formula, space group, system, theory, result
beta-iron selenide, "P4/nmm, #129", at 300 K, r²SCAN+rVV10, median v_g of heat-carrying phonons along the direction of lowest κ 1.1 km s⁻¹; median lifetime of the phonons responsible for heat conduction along the hardest heat-flow direction 52 ps
CdI2-type vanadium diiodide, "P3̄m1, #164", at 600 K, r²SCAN+U+rVV10, median v_g of heat-carrying phonons along the κ_max direction 1.5 km s⁻¹; median lifetime of phonons carrying heat along the best-conducting direction 9.9 ps